PBE+D3(BJ) predicts that WMoSe2Te2 (P3m1) (+2.25% biaxial strain in the (0001) plane, other dimensions held) (remark: without LO-TO splitting) has a highest optical phonon frequency at Γ of 313 cm-1. MACE-MPA-0 (machine-learned potential) predicts that Ta<sub>2</sub>LiNaO<sub>6</sub> (R3, #146) (remark: without LO-TO splitting) has a highest optical phonon frequency at Γ of 917 cm-1.